Calculated properties

[r²SCAN+rVV10] LiHTeO4 [Pc], (001) surface: E_surf = 0.9 J/m^2